Simulation summary

When Zn2SnSiSb4 [No. 82] is calculated with DFT-HSE06, the calculated least direct gap is 0.91 eV.
When Cs4V2O7 [No. 12] is calculated with DFT-HSE06, the calculated least direct gap is 5.17 eV and the calculated band gap with spin-orbit coupling is 5.15 eV.
When Mg3Se2S [No. 9] is calculated with DFT-HSE06, the calculated least direct gap is 3.81 eV.
We ran DFT-r2SCAN on Ca4Te3S [No. 160] and found that its calculated least direct gap is 3.12 eV.
When Al(NO3)3·6H2O [No. 15] is calculated with DFT-HSE06, the calculated least direct gap is 5.79 eV, the density is 1.74 g/cm³ and the energy above competing phases is -13 meV/atom.
When Sr2OTe [No. 129] is calculated with HSEsol, the calculated least direct gap is 2.70 eV, the calculated band gap with spin-orbit coupling is 2.47 eV, the density is 5.04 g/cm³ and the energy above competing phases is -2 meV/atom.
We ran DFT-HSE06 on Ag2BeSiTe4 [No. 82] and found that its calculated least direct gap is 1.90 eV, its density is 5.65 g/cm³ and its energy above competing phases is -9 meV/atom.
We ran DFT-HSE06 on Cd3ZnTe4 [No. 121] and found that its calculated least direct gap is 1.71 eV.